When Bi2Te3-type In2Te3 [R-3m] is calculated with PBE, the density of states within about 0.2 eV of the Fermi level is 0.259 states/eV per atom.